LDA run on tetragonal MgAg2GeTe4 (I-4) (remark: doubtful: the gap is so narrow that the bands may be crossed or inverted) finished: calculated E_g (direct) = 0.143 eV
r2SCAN run on ZrTa2Si6 (C222), -0.8% biaxial strain in the (010) plane finished: lattice constant a = 4.830 Å, lattice parameter b = 8.385 Å, c-axis lattice parameter = 6.608 Å, mass density = 7.715 g/cm3, average nearest-neighbor distance = 2.575 Å, smallest first-neighbour distance of zirconium = 2.652 Å
LDA run on monoclinic Co2PtPdSi4 (Pm) finished: formation energy from the elements = -0.68 eV atom⁻¹
PBE run on SnSi4 (Cm) finished: formation energy from the elements = 0.09 eV atom⁻¹